{"compound": "YAlTe3", "space_group": "Ama2", "method": "DFT-HSE06", "calculated min. direct gap [eV]": 1.65, "calculated E_gap with SO coupling [eV]": 1.42, "calculated min. direct gap (incl. SOC) [eV]": 1.45}
{"compound": "BiFeO3 (bismuth ferrite)", "space_group": "Pm", "method": "DFT-HSE06", "calculated VBM–CBM gap [eV]": 3.08}
{"compound": "CaCu9In2", "space_group": "R-3m", "method": "DFT-r2SCAN", "Cu 3d orbital occupancy per atom": 9.8, "barycentre of the filled part of the Cu 3d band referenced to the Fermi energy [eV]": -3.11, "In 5s orbital occupancy per atom": 1.3, "barycentre of the filled part of the In 5s band referenced to the Fermi energy [eV]": -5.66, "In 5p orbital occupancy per atom": 2.6, "barycentre of the filled part of the In 5p band referenced to the Fermi energy [eV]": -3.66}
{"compound": "Bi2MnRhO8", "space_group": "Cmmm", "method": "DFT-r2SCAN", "volume scaling exponent of the magnetic moment": 0.48, "bulk modulus under hydrostatic loading [GPa]": 179}
{"compound": "VIrGa", "space_group": "Cmcm", "method": "DFT-r2SCAN", "smallest vanadium–vanadium separation d_min [angstrom]": 2.51, "minimum Ir–Ga interatomic distance [angstrom]": 2.55}
{"compound": "Fe15Rh", "space_group": "Pm-3m", "method": "DFT-r2SCAN", "saturation magnetisation μ_0M_s [T]": 2.51, "Fermi-level spin polarization [%]": -65}
{"compound": "Ca5Sn2Sb", "space_group": "I4/mcm", "method": "DFT-r2SCAN", "average QTAIM charge of Ca [e]": 1.32, "average QTAIM charge of Sn [e]": -1.98, "average QTAIM charge of Sb [e]": -2.26}
{"compound": "SrCuAu4Ga2", "space_group": "R-3m", "method": "DFT-r2SCAN", "bare Drude plasma energy [eV]": 5.83, "smallest eigenvalue of the unscreened plasma frequency tensor [eV]": 2.83, "lowest plasmon energy ħω_pl [eV]": 11.85, "plasmonic figure of merit −ε′/ε″ at 633 nm": 0.56, "solar absorptance of an opaque sample [%]": 30, "visible transmittance T_vis at a film thickness of 10 nm [%]": 27}
{"compound": "Rb2KTlCl4", "space_group": "P2/m", "method": "r²SCAN+rVV10", "principal EFG component V_zz at the K site [×10²¹ V/m²]": 0.33, "η of the EFG at K": 0.23, "K NQCC (absolute value) [MHz]": 0.483, "K NQR frequency ν_NQR (highest line) [MHz]": 0.243, "principal EFG component V_zz at the Tl site [×10²¹ V/m²]": 1.34, "η of the EFG at Tl": 0.90}
{"compound": "TiV14Mo", "space_group": "Cmmm", "method": "DFT-r2SCAN", "principal EFG component V_zz at the Ti site [×10²¹ V/m²]": -1.19, "η of the EFG at Ti": 0.58, "Ti NQCC (absolute value) [MHz]": 7.09, "Ti NQR frequency ν_NQR (highest line) [MHz]": 1.47, "principal EFG component V_zz at the Mo site [×10²¹ V/m²]": -2.27, "η of the EFG at Mo": 0.42}
{"compound": "Am(BF4)3", "space_group": "P63/m", "method": "r²SCAN shifted to the HSE06 gap", "threshold energy for direct absorption of 1 per micrometer [eV]": 6.20, "calculated absorption onset energy minus bandgap [eV]": 2.45, "threshold energy for direct absorption of 10 per micrometer [eV]": 9.77, "absorption coefficient at 589 nm from direct transitions [per μm]": 0.00, "η_max of an ideal 0.5 μm thick solar cell (direct transitions only) [%]": 0.1}
{"compound": "YInGe2", "space_group": "P4/mmm", "method": "DFT-r2SCAN", "ε′(633 nm)": -17, "Im(ε) at 633 nm": 17}
{"compound": "Na3PuO4(OH)2", "space_group": "Fdd2", "method": "r²SCAN+U", "Bader volume averaged over Na sites [Å3]": 8.8, "Bader volume averaged over Pu sites [Å3]": 13.4, "Bader volume averaged over O sites [Å3]": 17.6, "Bader volume averaged over H sites [Å3]": 2.4}
{"compound": "TiTa3Fe8", "space_group": "R3m", "method": "DFT-r2SCAN", "Ti atomic magnetic moment μ(Ti) [Bohr magnetons]": -0.87}
{"compound": "Mn3Pd7", "space_group": "C2/m", "method": "DFT-r2SCAN", "V/N [Å³/atom]": 14.9}
{"compound": "MgTiZn6", "space_group": "P4/mmm", "method": "DFT-r2SCAN", "Ti 3d orbital occupancy per atom": 3.5, "barycentre of the filled part of the Ti 3d band referenced to the Fermi energy [eV]": -1.39, "Zn 3d orbital occupancy per atom": 10, "barycentre of the filled part of the Zn 3d band referenced to the Fermi energy [eV]": -7.57}